DFT results

compound  space group  functional  plasma frequency [eV]  rms Fermi velocity [×10⁵ m/s]  resistivity times mean free path [×10⁻¹⁶ Ω m²]  lowest plasma frequency [eV]  highest plasma frequency [eV]  resistivity times mean free path along best axis [×10⁻¹⁶ Ω m²]
Co<sub>2</sub>NiPdAl<sub>4</sub>  R-3m  r2SCAN  6.01  9.11  12.7  5.85  6.08  12.4
YMn6Ga2Sn4  P6/mmm, no. 191  r2SCAN  3.70  4.85  19.9  3.29  3.88  17.1
SrLaGa  Pnma  r2SCAN  0.48  2.20  533  0.35  0.63  359
La<sub>2</sub>Pt<sub>2</sub>Zn<sub>3</sub>  C2/m  r2SCAN  3.76  5.10  19.0  2.66  4.29  15.4
Sc<sub>4</sub>Bi<sub>3</sub>Se  Cmmm  r2SCAN+rVV10  3.30  5.63  25.6  3.19  3.42  24.1
Ti<sub>4</sub>SnSbN<sub>2</sub>  P-6m2  r2SCAN  4.44  4.16  11.6  2.77  5.08  8.81
Cu<sub>5</sub>Te<sub>2</sub>Se<sub>2</sub>  C2/m  r2SCAN  3.30  3.64  17.5  2.31  4.07  11.6
Ru<sub>2</sub>Zn<sub>2</sub>Ge  P4/mbm  r2SCAN  2.66  2.77  23.0  1.96  3.68  13.5
Ti<sub>3</sub>Au<sub>2</sub>Ga  P4/mmm  r2SCAN  4.74  5.05  11.9  3.08  5.38  9.31
Pd<sub>2</sub>Cu<sub>3</sub>  P4/mmm  r2SCAN  5.83  8.05  12.2  5.79  5.91  12.0
CaPtAs  I41md  r2SCAN  3.86  6.41  21.6  3.42  4.06  19.0
PdSnAs2  C2/m  r2SCAN  5.34  8.59  16.0  3.59  6.12  12.6
TaGa2  Cmcm  r2SCAN  4.60  6.43  16.2  3.60  5.49  11.2
Sr<sub>2</sub>CaRh<sub>4</sub>Sn<sub>3</sub>  P-4m2  r2SCAN  2.93  4.02  23.7  2.75  3.01  21.8
Mg<sub>3</sub>Pd<sub>2</sub>Sn  Cmmm  r2SCAN  5.10  8.58  17.1  3.67  5.80  13.4
ordered Ba<sub>0.5</sub>Ca<sub>0.5</sub>PtSn<sub>2</sub>  Amm2  r2SCAN  4.15  7.01  21.0  3.82  4.35  17.7
ThNi<sub>2</sub>H<sub>2</sub>  P6/mmm  r2SCAN  5.34  5.21  9.67  4.76  6.35  7.32
Sc6Au5Ga  Cmmm  r2SCAN  3.31  3.88  18.9  2.94  3.61  16.8
La3Ni4P4  Immm  r2SCAN  2.38  3.00  27.5  1.22  2.81  20.1
dinickel nitride (Ni<sub>2</sub>N)  P4/mmm  r2SCAN  4.98  3.69  7.80  4.40  5.98  5.15
ordered YAuGe<sub>0.5</sub>Si<sub>0.5</sub>  P3m1  r2SCAN  2.08  3.42  52.0  1.59  2.29  46.6
LiLaSn<sub>2</sub>  Cmcm  r2SCAN  3.20  6.32  32.8  1.72  3.79  25.1
Ca<sub>4</sub>Ag<sub>5</sub>Ge<sub>3</sub>  Cm  r2SCAN  2.48  3.96  39.9  1.51  3.34  22.9
Mg<sub>3</sub>ZrPd<sub>4</sub>  P4/mmm  r2SCAN  5.24  5.70  11.7  4.86  5.41  10.2